Computed values

At the r²SCAN+U level, SrZnV2O7 (P21/c) shows a calculated minimum direct band gap of 3.53 eV and a calculated E_g^SOC of 3.53 eV.
At the HSE06 hybrid DFT level, Li2ZnGeO4 (lithium zinc germanate) (No. 7) shows a calculated minimum direct band gap of 5.09 eV.
According to r²SCAN+U, Li2Ni2GaAlO6 (No. 5) has a calculated minimum direct band gap of 3.97 eV.
According to HSE06 hybrid DFT, MgHg4Te5 (No. 119) has a calculated minimum direct band gap of 0.49 eV and a calculated E_g^SOC of 0.20 eV.
At the HSE06 hybrid DFT level, KCa2LaF8 (No. 139) shows a calculated minimum direct band gap of 8.98 eV and a calculated E_g^SOC of 8.98 eV.
At the HSE06 hybrid DFT level, Ce4ZrO10 (No. 166) shows a calculated minimum direct band gap of 3.42 eV.
According to HSE06 hybrid DFT, Be2SnGeSb4 (No. 82) has a calculated minimum direct band gap of 0.81 eV.
According to HSE06 hybrid DFT, Ca3PN (Pm-3m) has a calculated minimum direct band gap of 1.63 eV.
At the HSE06 hybrid DFT level, Bi12RuO20 (No. 197) shows a calculated minimum direct band gap of 2.06 eV, a ρ of 9.01 g/cm^3 and an E_hull (compound itself excluded from the hull) of 46 meV/atom.
According to HSE06 hybrid DFT, Pb2GeO4 (lead orthogermanate) (No. 135) has a calculated minimum direct band gap of 2.97 eV and a calculated E_g^SOC of 2.89 eV.
According to HSE06 hybrid DFT, Sr2Bi2Te5 (No. 164) has a calculated minimum direct band gap of 1.08 eV.
According to HSE06 hybrid DFT, Ra2PrInTe5 (No. 36) (remark: 4f levels left out) has a calculated minimum direct band gap of 1.27 eV.